{"formula": "CoBO3", "sg": "R-3c", "case": "temperature: 300", "xc": "Boltzmann equation in PET-OMat, on a structure that the potential relaxed and DFT didn't", "mean LTC at 300 K (phonon Boltzmann equation, machine-learned force field) [W/(m K)]": 49.18, "lattice contribution to the thermal conductivity at 300 K, maximum over all directions (Boltzmann transport, machine-learnt potential) [W/(m K)]": 49.23, "LTC in the most thermally resistive direction at 300 K from the phonon Boltzmann equation with MLIP force constants [W/(m K)]": 49.08, "anisotropy factor κ_lat(max)/κ_lat(min) at T = 300 K from the BTE with MLIP force constants": 1.00, "κL,avg (300 K, isotopically pure, BTE, MLIP) [W/(m K)]": 49.57, "average phonon linewidth-to-frequency ratio at 300 K from the Boltzmann transport equation with a machine-learned interatomic potential [%]": 0.7}
{"formula": "KLiBe2Sb2", "sg": "P-3m1", "case": "temperature: 300, grain: 50", "xc": "Boltzmann equation in PET-MAD, on a structure that the potential relaxed and DFT didn't", "mean LTC at 300 K (phonon Boltzmann equation, machine-learned force field) [W/(m K)]": 4.71, "lattice contribution to the thermal conductivity at 300 K, maximum over all directions (Boltzmann transport, machine-learnt potential) [W/(m K)]": 6.46, "LTC in the most thermally resistive direction at 300 K from the phonon Boltzmann equation with MLIP force constants [W/(m K)]": 1.22, "anisotropy factor κ_lat(max)/κ_lat(min) at T = 300 K from the BTE with MLIP force constants": 5.30, "κL,avg (300 K, isotopically pure, BTE, MLIP) [W/(m K)]": 4.78, "average phonon linewidth-to-frequency ratio at 300 K from the Boltzmann transport equation with a machine-learned interatomic potential [%]": 3.4}
{"formula": "dilithium peroxide", "sg": "C2/m", "case": "temperature: 300", "xc": "Boltzmann equation in PET-MAD, on a structure that the potential relaxed and DFT didn't", "mean LTC at 300 K (phonon Boltzmann equation, machine-learned force field) [W/(m K)]": 10.10, "lattice contribution to the thermal conductivity at 300 K, maximum over all directions (Boltzmann transport, machine-learnt potential) [W/(m K)]": 12.05, "LTC in the most thermally resistive direction at 300 K from the phonon Boltzmann equation with MLIP force constants [W/(m K)]": 8.66, "anisotropy factor κ_lat(max)/κ_lat(min) at T = 300 K from the BTE with MLIP force constants": 1.39, "κL,avg (300 K, isotopically pure, BTE, MLIP) [W/(m K)]": 10.18, "average phonon linewidth-to-frequency ratio at 300 K from the Boltzmann transport equation with a machine-learned interatomic potential [%]": 3.5}
{"formula": "Tl2Cu2Sn3Se8", "sg": "C2/m", "case": "temperature: 300", "xc": "Boltzmann equation in PET-MAD, on a structure that the potential relaxed and DFT didn't", "mean LTC at 300 K (phonon Boltzmann equation, machine-learned force field) [W/(m K)]": 0.57, "lattice contribution to the thermal conductivity at 300 K, maximum over all directions (Boltzmann transport, machine-learnt potential) [W/(m K)]": 0.85, "LTC in the most thermally resistive direction at 300 K from the phonon Boltzmann equation with MLIP force constants [W/(m K)]": 0.18, "anisotropy factor κ_lat(max)/κ_lat(min) at T = 300 K from the BTE with MLIP force constants": 4.66, "κL,avg (300 K, isotopically pure, BTE, MLIP) [W/(m K)]": 0.58, "average phonon linewidth-to-frequency ratio at 300 K from the Boltzmann transport equation with a machine-learned interatomic potential [%]": 4.8}
{"formula": "PbZrSe3", "sg": "Pnma", "case": "temperature: 300", "xc": "Boltzmann equation in PET-MAD, on a structure that the potential relaxed and DFT didn't", "mean LTC at 300 K (phonon Boltzmann equation, machine-learned force field) [W/(m K)]": 0.93, "lattice contribution to the thermal conductivity at 300 K, maximum over all directions (Boltzmann transport, machine-learnt potential) [W/(m K)]": 0.96, "LTC in the most thermally resistive direction at 300 K from the phonon Boltzmann equation with MLIP force constants [W/(m K)]": 0.91, "anisotropy factor κ_lat(max)/κ_lat(min) at T = 300 K from the BTE with MLIP force constants": 1.06, "κL,avg (300 K, isotopically pure, BTE, MLIP) [W/(m K)]": 0.94, "average phonon linewidth-to-frequency ratio at 300 K from the Boltzmann transport equation with a machine-learned interatomic potential [%]": 6.9}
{"formula": "lithium monouranate", "sg": "Pbam", "case": "temperature: 300", "xc": "Boltzmann equation in PET-OMat, on a structure that the potential relaxed and DFT didn't", "mean LTC at 300 K (phonon Boltzmann equation, machine-learned force field) [W/(m K)]": 10.16, "lattice contribution to the thermal conductivity at 300 K, maximum over all directions (Boltzmann transport, machine-learnt potential) [W/(m K)]": 18.84, "LTC in the most thermally resistive direction at 300 K from the phonon Boltzmann equation with MLIP force constants [W/(m K)]": 4.16, "anisotropy factor κ_lat(max)/κ_lat(min) at T = 300 K from the BTE with MLIP force constants": 4.53, "κL,avg (300 K, isotopically pure, BTE, MLIP) [W/(m K)]": 10.23, "average phonon linewidth-to-frequency ratio at 300 K from the Boltzmann transport equation with a machine-learned interatomic potential [%]": 1.9}
{"formula": "NaAgSc2O4", "sg": "P-3m1", "case": "temperature: 300", "xc": "Boltzmann equation in PET-MAD (on a structure that the potential relaxed and DFT didn't)", "mean LTC at 300 K (phonon Boltzmann equation, machine-learned force field) [W/(m K)]": 11.00, "lattice contribution to the thermal conductivity at 300 K, maximum over all directions (Boltzmann transport, machine-learnt potential) [W/(m K)]": 14.50, "LTC in the most thermally resistive direction at 300 K from the phonon Boltzmann equation with MLIP force constants [W/(m K)]": 3.90, "anisotropy factor κ_lat(max)/κ_lat(min) at T = 300 K from the BTE with MLIP force constants": 3.70, "κL,avg (300 K, isotopically pure, BTE, MLIP) [W/(m K)]": 11.10, "average phonon linewidth-to-frequency ratio at 300 K from the Boltzmann transport equation with a machine-learned interatomic potential [%]": 2.8}
{"formula": "RbLa2PaO6", "sg": "P-3m1", "case": "temperature: 300", "xc": "Boltzmann equation in PET-MAD, on a structure that the potential relaxed and DFT didn't", "mean LTC at 300 K (phonon Boltzmann equation, machine-learned force field) [W/(m K)]": 3.35, "lattice contribution to the thermal conductivity at 300 K, maximum over all directions (Boltzmann transport, machine-learnt potential) [W/(m K)]": 4.45, "LTC in the most thermally resistive direction at 300 K from the phonon Boltzmann equation with MLIP force constants [W/(m K)]": 1.14, "anisotropy factor κ_lat(max)/κ_lat(min) at T = 300 K from the BTE with MLIP force constants": 3.91, "κL,avg (300 K, isotopically pure, BTE, MLIP) [W/(m K)]": 3.36, "average phonon linewidth-to-frequency ratio at 300 K from the Boltzmann transport equation with a machine-learned interatomic potential [%]": 3.3}